Simulation summary

Formula & Space group & Case & Method & Remark & Result \\
\hline
Hf2Au3 & - & (110)-oriented film, thickness of about 7 Å, with substitution of the outermost Au by Ag & PBEsol & doubtful & electronic density of states near the Fermi level (within about 0.2 eV) 1.019 states/eV per atom \\
orthorhombic Au3In2Bi & Cmcm, #63 & (010) surface plane, slab thickness = 11.5 Å & PBEsol & - & electronic density of states near the Fermi level (within about 0.2 eV) 0.386 states/eV per atom \\
Nb2VC2 & - & (001) film, about 11 Å thick (on the ordered crystal's own axes), with Ta for the outermost V & r2SCAN & - & electronic density of states near the Fermi level (within about 0.2 eV) 0.567 states/eV per atom \\
orthorhombic VIr2Al8 & Immm, #71 & (001) surface plane, slab thickness = 11.1 Å & r2SCAN & - & electronic density of states near the Fermi level (within about 0.2 eV) 0.423 states/eV per atom \\
tetragonal AuAg8 & I4/mmm, #139 & (110) surface plane, slab thickness = 12.2 Å & LDA & - & electronic density of states near the Fermi level (within about 0.2 eV) 0.308 states/eV per atom \\
cubic Y2RuNi & Fm-3m, #225 & (110) surface plane, slab thickness = 4.7 Å & HSE06 & - & electronic density of states near the Fermi level (within about 0.2 eV) 0.530 states/eV per atom \\
Mo3Ge2Si4 & I4/mmm & - & r2SCAN & - & electronic density of states near the Fermi level (within about 0.2 eV) 0.086 states/eV per atom \\
BaSr2Zn & - & (110)-oriented film, film thickness ~8 Å, plane indexed on the ordered lattice, La replacing the outermost Ba atoms & N12 & - & electronic density of states near the Fermi level (within about 0.2 eV) 1.351 states/eV per atom \\
tetragonal FePtPdNi & I-4m2, #119 & (100) surface plane, slab thickness = 7.6 Å & r2SCAN & - & electronic density of states near the Fermi level (within about 0.2 eV) 0.832 states/eV per atom; spin polarisation of the electronic states near the Fermi level -65.58 %; largest on-site spin moment 3.426 μ_B \\
trigonal Cu2SnP2 & P-3m1, #164 & (11-20) surface plane, slab thickness = 3.8 Å & HSE06 & - & electronic density of states near the Fermi level (within about 0.2 eV) 0.477 states/eV per atom \\
monoclinic La3Au4Sn2 & C2/m, #12 & (010) surface plane, slab thickness = 4.7 Å & r2SCAN+SOC & doubtful & electronic density of states near the Fermi level (within about 0.2 eV) 0.576 states/eV per atom \\
trigonal Ga3N2P & P3m1, #156 & - & HSE06 & - & electronic density of states near the Fermi level (within about 0.2 eV) 0.043 states/eV per atom \\
YNi2Zn4 & - & (100)-oriented film, film thickness ~10 Å, plane indexed on the ordered lattice, Ag replacing the outermost Zn atoms & HSE06 & - & electronic density of states near the Fermi level (within about 0.2 eV) 0.543 states/eV per atom \\
orthorhombic MoPt2 & Immm, #71 & (001) surface plane, slab thickness = 8.3 Å & r2SCAN & - & electronic density of states near the Fermi level (within about 0.2 eV) 0.875 states/eV per atom \\
hexagonal Ca3NiIn3Ge2 & P-62m, #189 & (10-10) surface plane, slab thickness = 12.6 Å & HSE06 & - & electronic density of states near the Fermi level (within about 0.2 eV) 0.415 states/eV per atom \\
La2Pt3PdSn2 & P3m1 & (11-20) surface, 6.9 Å film & PBEsol & - & electronic density of states near the Fermi level (within about 0.2 eV) 0.621 states/eV per atom \\
orthorhombic La3As2S & Immm, #71 & (010) surface plane, slab thickness = 9.0 Å & r2SCAN+SOC & - & electronic density of states near the Fermi level (within about 0.2 eV) 0.295 states/eV per atom \\
La4CoCl5 & C2/m & - & PBEsol & - & electronic density of states near the Fermi level (within about 0.2 eV) 0.501 states/eV per atom; arithmetic mean of the Voigt and Reuss shear moduli 9.41 GPa; Hill-averaged Young's modulus 22.34 GPa; ν (Hill average) 0.187; longitudinal sound speed in the polycrystalline material 2.331 km s⁻¹; polycrystalline transverse sound velocity 1.446 km s⁻¹ \\
monoclinic Sr2In2Al & C2/m, #12 & - & r2SCAN+rVV10 & - & electronic density of states near the Fermi level (within about 0.2 eV) 0.440 states/eV per atom \\
hexagonal Ca2Zn3Al & P6_3/mmc, #194 & (10-10) surface plane, slab thickness = 9.6 Å & HSE06 & - & electronic density of states near the Fermi level (within about 0.2 eV) 0.317 states/eV per atom \\
hexagonal MgGa2 & P6_3/mmc, #194 & (0001) surface plane, slab thickness = 3.4 Å & PBEsol & - & electronic density of states near the Fermi level (within about 0.2 eV) 1.318 states/eV per atom \\
monoclinic RhCuSe4 & P2/m, #10 & (100) surface plane, slab thickness = 19.2 Å & TM & - & electronic density of states near the Fermi level (within about 0.2 eV) 0.469 states/eV per atom \\
tetragonal TiPt8 & I4/mmm, #139 & - & HSE06 & - & electronic density of states near the Fermi level (within about 0.2 eV) 0.739 states/eV per atom \\
tetragonal Zr3Au2In & P4/mmm, #123 & (101) surface plane, slab thickness = 12.0 Å & r2SCAN & - & electronic density of states near the Fermi level (within about 0.2 eV) 0.961 states/eV per atom \\